* aqueous cleavage of the Ga-O bond of Ga(OH)2(H2O)-OZn(OH)(H2O)2 (a cluster model of an oxide of In, Ga, Zn or Sn, such as IGZO or ITO) by acid hydrolysis with H3O⁺, hydrolysis in 1 M etchant with 3 extra explicit solvent waters: ωB97M-V/C-PCM//B3LYP-D4 (remark: this method missed its lab check; the metal has fewer neighbors than in many solids, so may react far more easily than its film; the metal may hold too few waters; ωB97M-V's barriers on metals are below measured ones; forms with a further bridge, which can be much lower, were left out) Δ‡G at 25 °C (greatest increase from the reactants or any preceding local minimum) 76.1 kJ mol⁻¹, log10 of the reaction rate per bond in 1/s from the Eyring equation at 25 °C with 1 M etchant -0.5
* monoclinic ZrO₂, nearest-neighbor Si_Zr–Oᵢ pair, ground-state configuration in each charge state: HSE06 (remark: not checked against measurements) change in defect formation energy at -1.5% volumetric strain under hydrostatic deformation, charge state 0 -8 meV, change in defect formation energy at +1.5% volumetric strain under hydrostatic deformation, charge state 0 21 meV, change in defect formation energy at +2% biaxial strain in the (001) plane for charge state 0 22 meV, ΔE^f (q = 0, σ ∥ [100], ε = -1%) 7 meV, ΔE^f (q = 0, σ ∥ [100], ε = +1%) -6 meV
* silicon dangling bond back-bonded to three silicon atoms near the interface of HfO₂ with Si(001), 0.6 Å into the Si from interface 1, the upper (001) face of Si against HfO2, total charge 0, reaction: Si• + H2O → Si-OH + H: HISS (remark: one path at one site in one model; the released atom ends up bonded, not free; an end point may not be fully relaxed; not checked against measurements) total-energy change from initial to final state 0.42 eV
* Si(100)-(2×1):H with one H per dimer atom, reaction PCl3 → PCl2* + Cl* (opening one of the surface's Si-Si bonds), 1.18 nm² surface unit cell: HSE06-D3(BJ)//r²SCAN+rVV10 (remark: r2SCAN+rVV10 missed its lab check on barriers) ETS − EIS, with the adsorbed state as initial state (IS) 1.47 eV, ΔE‡ relative to the separated reactants 1.00 eV
* dissociation of adsorbed SiClCH₃ into adsorbed SiCH₃ and Cl on the Ni/Si-terminated NiSi(111) surface: r²SCAN+rVV10//rev-vdW-DF2 (remark: not checked against measurements) reaction energy at infinite separation of the adsorbed species -1.07 eV
* polar Pca2₁ Hf₀.₅Zr₀.₅O₂ containing Ca on 3.12% of cation sites together with compensating O-site vacancies on 1.56% of O sites, biaxially strained (0%) (001) film, single Zr₁₆Hf₁₅CaO₆₃ SQS, coherent polarization reversal by exchange of the polar and nonpolar spacer layers: LDA (remark: the same calculation in r2SCAN+rVV10 missed its lab check; real films switch at far lower fields) forward intrinsic coercive field (maximum-slope estimate from the switching path) 9.8 MV/cm, backward-switching intrinsic Ec, from the steepest gradient of the energy–polarization path 9.6 MV/cm
* amorphous In-Ga oxide (In:Ga = 2:1), O atom (bonded to 3 In; 3.15 Å from the defect) at an O vacancy (charge 0; the missing O was bonded to 2 In and 1 Ga; nearest metals In at 1.7 Å, In at 1.7 Å, Ga at 2.6 Å, Ga at 3.1 Å and Ga at 3.3 Å): HSE06 on r²SCAN geometries (remark: such values missed their lab check; a learned potential made the glass; it may ionize in a larger cell) C_Q(¹⁷O) 3.94 MHz
* CrB-type NiB, J ∥ [100] on (011), single crystal, Fuchs-Sondheimer-type diffuse surfaces with p = 0: r²SCAN + a Boltzmann size-effect model (remark: not checked against measurements; its bulk resistivity comes from a calculation that missed its lab check) film resistivity ρ at t = 5 nm, T = 295 K 31.0 μΩ-cm, film resistivity ρ at t = 10 nm, T = 295 K 21.4 μΩ-cm, film resistivity ρ at t = 20 nm, T = 295 K 16.2 μΩ-cm
* amorphous indium-gallium oxide (3:1 In:Ga), In atom (bonded to 6 O at 2.10 to 2.44 Å), melt-quench model no. 4, without defects: LAK on r²SCAN geometries (remark: such values missed their lab check, which had only other elements; a learned potential made the glass) ¹¹⁵In nuclear quadrupole coupling constant (C_Q) -121 MHz
* carbon on oxygen's site in a stack of monoclinic HfO₂(010) sandwiched between W(110) electrodes, at interface 1, 1.4 Å away from the last atomic plane of the electrode, bonded to 1×Hf and 2×W, 9.4×10¹³ cm⁻²: r2SCAN (remark: one site in one model; the defect moves or rebonds away from this site; includes a wider rearrangement of the stack; only its sign was checked against measurements) change in electron barrier height, ΔΦB,n (positive = higher EWF) 0.04 eV
* amorphous Y2O3 on amorphous SiO2, O atom (bonded to 1 Si at 1.61 Å and 3 Y at 2.33 to 2.79 Å; at the interface) in a stack: PBEsol ΔSCF on HSE06 geometries (remark: atoms' shifts narrowly missed their lab check; one small model of the interface) O 1s binding energy shift relative to the average inside the amorphous Y₂O₃ 2.08 eV, initial-state (IS) term of the O 1s core-level shift (CLS) with the mean line inside the amorphous Y₂O₃ taken as zero 1.17 eV, final-state screening component of the O 1s XPS shift from the mean line in the bulk-like region of the amorphous Y₂O₃ 0.91 eV
* a-InGaZnO₄ (low density, 5.24 g/cc), O atom (bonded to 1 In and 2 Ga at 1.86 to 2.03 Å), melt-quench model no. 4, without defects: r2SCAN (remark: such values missed their lab check; a learned potential made the glass) C_Q(¹⁷O) 5.20 MHz, EFG asymmetry parameter η 0.35